Computed values

Ir2Rh (Immm) / GGA-PBEsol / density of states within about 0.2 eV of the Fermi level: 0.963 states/eV per atom / mean Fermi velocity: 5.644 10⁵ m/s
Rb4STe (R-3m) / GGA-PBEsol / bulk modulus: 15 GPa
Sc₄RhPt₂Zn (No. 166) / HSE (remark: doubtful: it includes the strain energy of another functional's geometry) / formation energy: -1.13 eV/atom
tetragonal AISe / HSE03 / computed widest gap near the Fermi level: 0.807 eV / computed gap between filled and empty levels: 0.807 eV [experimental value: band gap 1.24 eV (chalcopyrite, 300 K)]
MgYRh₄Sb₂ (No. 166) / GGA-PBEsol / density of states within about 0.2 eV of the Fermi level: 0.546 states/eV per atom / shear modulus (Hill average): 37.55 GPa / Young's modulus (Hill average): 102.8 GPa / elastic constant C11: 246.1 GPa / elastic constant C12: 146.2 GPa / elastic constant C13: 102.5 GPa
SrIr₂CuGa₄ (No. 166), (11-20) slab, 6.3 Å thick film / PET-OMat-S (machine-learned potential) / surface energy: 0.88 J/m2
VWAl (No. 156), (11-20) slab, 6.5 Å thick film / MS0 / computed band gap: 0.00 eV
Ru2Co3Ni (P3m1), (11-20) surface, 5.2 Å film / HSEsol (remark: doubtful) / work function: 4.46 eV
6H-Ba₃SrTa₂O₉, neutral strontium-on-barium antisite (Sr_Ba) (12-fold site), 30-atom supercell / OFR2 / computed widest gap near the Fermi level: 4.089 eV / computed gap between filled and empty levels: 4.089 eV
NiBiO4 (I41md), (100) surface, 10.0 Å film / r²SCAN / magnetic moment: 0.17 μB/atom
BaRu₂Ge₂ (No. 70), neutral ruthenium-on-germanium antisite (Ru_Ge), 30-atom supercell, elemental reference states / r²SCAN / formation energy: 3.50 eV
BaGeAs₂ (No. 122), (110) slab, 15.8 Å thick film / r²SCAN / ionization potential: 3.81 eV